| formula | space group | case | functional | DOS near EF (about ±0.4 eV) [states/eV per atom] |
|---|---|---|---|---|
| Cu₃Zn | C2/m | - | PBEsol | 0.270 |
| SrMg₆Zn₄ | P-6m2 | V_Zn[0] center (9-fold site), 33-atom supercell | r2SCAN | 0.370 |
| Mg₁₄NbBi | P-6m2 | V_Mg[0] center (next to 10 Mg and 2 Nb), 48-atom supercell | r2SCAN+SOC | 0.466 |
| La₂Pd₃NiGa₂ | P3m1 | - | PBEsol | 0.587 |
| Sc₄SbS₃ | P6₃/mmc | Sc_Sb[0] center, 48-atom supercell | SCAN+rVV10 | 0.511 |
| LaYBi₂ | R-3m | - | PBEsol | 0.191 |
| PdNiGe | P4/nmm | Pb_Ni center, 1 out of 8 | HSE06 | 0.333 |
| ScPtIn2 | C2/m | neutral O interstitial, 32-atom cell | HSE06 | 0.362 |